First-principles data

Compound	Space group	Theory	Result
Ca2HfPt4Si3	No. 115	DFT-r2SCAN	interband ε2 at 0.5 eV 76; interband ε2 at 0.75 eV 40; interband ε2 at 1 eV 23; interband ε2 at 1.25 eV 18; interband ε2 at 1.5 eV 19; interband ε2 at 2 eV 13
Be13Mg	No. 226	DFT-r2SCAN	interband ε2 at 3 eV 13; interband ε2 at 5 eV 9.5
Cu4Ge2Y3	No. 189	DFT-r2SCAN	interband ε2 at 0.5 eV 21; interband ε2 at 0.75 eV 17; interband ε2 at 1 eV 20; interband ε2 at 1.25 eV 15; interband ε2 at 1.5 eV 15; interband ε2 at 2 eV 15
CGaTi3	No. 12	DFT-r2SCAN	interband ε2 at 3 eV 13; interband ε2 at 5 eV 10
NbNi2Sb	No. 194	DFT-r2SCAN	interband ε2 at 3 eV 24; interband ε2 at 5 eV 8.2
GeLa8S4Se3	No. 166	r²SCAN+rVV10	interband ε2 at 0.5 eV 53; interband ε2 at 0.75 eV 12; interband ε2 at 1 eV 5.1; interband ε2 at 1.25 eV 3.1; interband ε2 at 1.5 eV 3.0; interband ε2 at 2 eV 4.4
Ir2MgPtY3Zn2	No. 38	DFT-r2SCAN	interband ε2 at 0.5 eV 59; interband ε2 at 0.75 eV 46; interband ε2 at 1 eV 39; interband ε2 at 1.25 eV 36; interband ε2 at 1.5 eV 35; interband ε2 at 2 eV 18
Mg6GaSn	P4/mmm	DFT-r2SCAN	interband ε2 at 3 eV 11; interband ε2 at 5 eV 1.6
La2Y	No. 164	DFT-r2SCAN	interband ε2 at 3 eV 8.9; interband ε2 at 5 eV 3.1
AlGaMg	No. 216	DFT-r2SCAN	interband ε2 at 0.5 eV 20; interband ε2 at 0.75 eV 7.4; interband ε2 at 1 eV 1.3; interband ε2 at 1.25 eV 0.38; interband ε2 at 1.5 eV 1.9; interband ε2 at 2 eV 27
IrLaPd	No. 74	DFT-r2SCAN	interband ε2 at 0.5 eV 57; interband ε2 at 0.75 eV 34; interband ε2 at 1 eV 33; interband ε2 at 1.25 eV 38; interband ε2 at 1.5 eV 42; interband ε2 at 2 eV 23
AgAl3Ga7	No. 156	DFT-r2SCAN	interband ε2 at 3 eV 12; interband ε2 at 5 eV 2.4
SrCuAg	I-4m2	DFT-r2SCAN	interband ε2 at 3 eV 5.1; interband ε2 at 5 eV 2.5
Cu2ScY	No. 123	DFT-r2SCAN	interband ε2 at 0.5 eV 82; interband ε2 at 0.75 eV 59; interband ε2 at 1 eV 24; interband ε2 at 1.25 eV 11; interband ε2 at 1.5 eV 6.5; interband ε2 at 2 eV 7.8
Hf5NSn3	No. 193	DFT-r2SCAN	interband ε2 at 3 eV 16; interband ε2 at 5 eV 11
ZrCl	P-3m1	r²SCAN+rVV10	interband ε2 at 3 eV 4.8; interband ε2 at 5 eV 6.5
GeNiRh	No. 62	DFT-r2SCAN	interband ε2 at 0.5 eV 54; interband ε2 at 0.75 eV 45; interband ε2 at 1 eV 32; interband ε2 at 1.25 eV 24; interband ε2 at 1.5 eV 28; interband ε2 at 2 eV 19
CaGe2IrLa	No. 12	DFT-r2SCAN	interband ε2 at 3 eV 11; interband ε2 at 5 eV 8.1
AlAu3Cu4	No. 123	DFT-r2SCAN	interband ε2 at 3 eV 6.7; interband ε2 at 5 eV 5.1
TmCo2Ge2	I4/mmm	DFT-r2SCAN	interband ε2 at 3 eV 12; interband ε2 at 5 eV 8.4
Ba5InZn5	No. 187	DFT-r2SCAN	interband ε2 at 0.5 eV 48; interband ε2 at 0.75 eV 33; interband ε2 at 1 eV 34; interband ε2 at 1.25 eV 32; interband ε2 at 1.5 eV 22; interband ε2 at 2 eV 11
Al4AuGe2La	No. 166	DFT-r2SCAN	interband ε2 at 0.5 eV 20; interband ε2 at 0.75 eV 18; interband ε2 at 1 eV 14; interband ε2 at 1.25 eV 12; interband ε2 at 1.5 eV 14; interband ε2 at 2 eV 19
Al4Au3SiY2	No. 115	DFT-r2SCAN	interband ε2 at 3 eV 15; interband ε2 at 5 eV 6.9
rock-salt YbSe	Fm-3m	r²SCAN+rVV10	interband ε2 at 3 eV 2.2; interband ε2 at 5 eV 5.9